DFT results

TaNi2B4 (Immm) was studied in PET-OMat-S (machine-learned potential), where its lowest zone-center optical phonon frequency (negative if imaginary) equals 135.2 cm⁻¹. Within HSE06, Sc2SbS (R-3m) is found to have a lowest zone-center optical phonon frequency (negative if imaginary) of 171.1 cm⁻¹. Within r²SCAN, cubic barium aluminum tantalate (Ba2AlTaO6) (Fm-3m, no. 225) is found to have a lowest zone-center optical phonon frequency (negative if imaginary) of 140.6 cm⁻¹, a mean κ_lat (T = 300 K) of 8.679 W/mK and a κl,avg (300 K, no isotope scattering) of 8.717 W/mK. Within PBEsol, cubic LaInF6 (Fm-3m, no. 225) (-1% biaxial strain in the (001) plane) is found to have a lowest zone-center optical phonon frequency (negative if imaginary) of -53.14 cm⁻¹, an average electronic part of the relative permittivity of 2.081, a direction-averaged n(0) of 1.443 and a refractive index difference ne − no of 0.001. Within MACE-MPA-0 (machine-learned potential), monoclinic Cu2CdGeSe3Te (Cm, no. 8) is found to have a lowest zone-center optical phonon frequency (negative if imaginary) of 45.78 cm⁻¹. Within r²SCAN, tetragonal K2CaCdP2 (P-4m2, no. 115) is found to have a lowest zone-center optical phonon frequency (negative if imaginary) of 81.74 cm⁻¹, a mean κ_lat (T = 300 K) of 1.974 W/mK, a lattice thermal conductivity perpendicular to the c axis at 300 K of 2.276 W/mK, a c-axis lattice thermal conductivity at 300 K of 1.370 W/mK and a κl,avg (300 K, no isotope scattering) of 1.991 W/mK. B2 TiCo (Pm-3m) (+2.25% shear strain between [001] and [110]) was studied in MEAM (force field), where its lowest zone-center optical phonon frequency (negative if imaginary) equals 295.9 cm⁻¹. triclinic H2InF5 (P1, no. 1) was studied in rVV10, where its lowest zone-center optical phonon frequency (negative if imaginary) equals 75.28 cm⁻¹. Within PBEsol, rhombohedral AgGeP (R3m, no. 160) (on the lattice of AuGeP) is found to have a lowest zone-center optical phonon frequency (negative if imaginary) of 59.23 cm⁻¹. Within rVV10, hexagonal aluminum monosulfide (AlS) (P63/mmc, no. 194) is found to have a lowest zone-center optical phonon frequency (negative if imaginary) of 27.24 cm⁻¹. rhombohedral NbW2C2 (R-3m, no. 166) was studied in r²SCAN, where its lowest zone-center optical phonon frequency (negative if imaginary) equals 87.80 cm⁻¹. Within r²SCAN, trigonal VTi2SiC4 (P3m1, no. 156) is found to have a lowest zone-center optical phonon frequency (negative if imaginary) of 97.50 cm⁻¹.